First-principles data

We ran PBEsol ΔSCF on r2SCAN+rVV10 geometries on a surface Ge atom (bonded to 3 Ge, and to Al of the adsorbate; 0.2 Å below the adsorbate-free surface's top heavy atom; one of 2 alike) beside the adsorbed product of the step AlMe3 → AlMe2* + Me* on unpassivated germanium (100) in the p(2×2) tilted-dimer structure (adsorbate coverage of 0.78 per nm²) (remark: its lab check passed, but had no case like this; a 3p hole stands in for the 3d one; the product may have lower forms) and found that its core-level Ge 3d5/2 binding energy (from the vacuum level of the adsorbate-free surface, calibrated to one measured line) is 33.31 eV and its core-level Ge 3d5/2 binding-energy shift (relative to the substrate's own line) is -0.51 eV.